Calculated properties

Within HSE06, the (010) surface of CoAs2 (P21/c) (ending in As over Co, from the bulk band edges) is found to have an electron affinity of 5.12 eV.
Within r2SCAN, the tetragonal InIr2Nb2Sb (001) surface (I-42d) (outermost layer a half-occupied layer of Ir, subsurface Nb2InSb, from the bulk band edges) is found to have an electron affinity of 3.96 eV.
the monoclinic InBiS3 (001) surface (P21/m) (outermost layer S, subsurface Bi, from the bulk band edges) was studied in HSE06, where its electron affinity equals 4.51 eV.
Within r2SCAN+rVV10, the cubic In4As3P (100) surface (P-43m) (outermost layer a half-occupied layer of As, subsurface 2 In, from the bulk band edges) is found to have an electron affinity of 4.82 eV.
The (-112) surface of SrCr2(P2O7)2 (P-1) (ending in O over half a plane of O and O, from the bulk band edges) was studied in HSE06, where its electron affinity equals 4.53 eV.
The (001) surface plane of ferruccite (NaBF4) (Cmcm) (outermost layer F, subsurface NaBF2, from the bulk band edges) was studied in r2SCAN, where its electron affinity equals 0.78 eV.
The (001) surface plane of TiO2(B) (C2/m) (outermost layer O, subsurface O and Ti2O, from the bulk band edges) was studied in r2SCAN, where its electron affinity equals 4.28 eV. In the lab, TiO2 (rutile, P42/mnm) shows an electron affinity of 3.9 eV (approximate).
The (110) surface of orthorhombic ZnGeN2 (Pna21) (ending in ZnN over Zn, from the bulk band edges) was studied in r2SCAN, where its electron affinity equals 4.30 eV.
Within HSE06, the L-SbOF (102) surface (Pnma) (outermost layer Sb, subsurface F, O (out of OF), a half-occupied layer of Sb and OF, from the bulk band edges) is found to have an electron affinity of 1.48 eV.
Within HSE06, the (100) surface of BiRhS (P213) (ending in BiS over Rh, from the bulk band edges) is found to have an electron affinity of 4.13 eV.
Within HSE06, the orthorhombic Nb8BaO14 (010) surface (Pbam) (outermost layer O, subsurface a half-occupied layer of O and 2 Nb, from the bulk band edges) is found to have an electron affinity of 5.60 eV.
Within r2SCAN+U, the Tutton's salt Cs2Mn(SO4)2·6H2O (010) surface (outermost layer O, subsurface OH, from the bulk band edges) is found to have an electron affinity of 1.38 eV.
The (001) surface of Ag3MgF6 (P21/c) (ending in 2 F over AgMg, from the bulk band edges) was studied in HSE06, where its electron affinity equals 5.65 eV.
The (001) surface of Cu(SCN)2 (P-1) (ending in S over C, from the bulk band edges) was studied in HSE06, where its electron affinity equals 4.68 eV.
the spurrite Ca5Si2O11C (100) surface (outermost layer a half-occupied layer of Ca, subsurface O, O, O, Ca, SiO, SiO, Ca, O, O, O, 2 Ca and O, from the bulk band edges) was studied in HSE06, where its electron affinity equals -1.13 eV.
the orthorhombic ZnCu2SiSe2S2 (113) surface (Fmm2) (outermost layer Cu, subsurface S, from the bulk band edges) was studied in r2SCAN, where its electron affinity equals 3.95 eV.